DFT results

Q: What does r2SCAN+rVV10 shifted to the HSE06 gap give for LiTl₂PS₄ (Fddd)?
A: The refractive index at long wavelengths is 2.37, the electronic permittivity is 5.63, the refractive index at 589 nm is 2.52, the birefringence at long wavelengths is 0.037, the birefringence at 589 nm is 0.054 and the Abbe number is 11.